We ran HSE06 on interstitial C near the interface of HfO2/SiO2 on Si(001) (model 2) (0.1 Å into the amorphous SiO2 from interface 3, the second interface of SiO2 with HfO2, bonded to 2 O + 1 Si at charge +2, bonded to 1 Hf + 1 O + 1 Si at charge -1) (remark: one site in one model; shallow levels aren't counted; includes a wider rearrangement of the stack) and found that its q(E_F = E_VBM), Si is 2 e and its defect charge state with the Fermi level at the Si conduction band edge is -1 e.